When NbMoS₃Se in P3m1 ([112̄0] axis strained uniaxially by -0.75%) is calculated with GFN1-xTB (tight binding) (remark: doubtful: it relaxed to a cell whose proportions differ from the given one's by over 8%), the volume is 17.2 Å³/atom.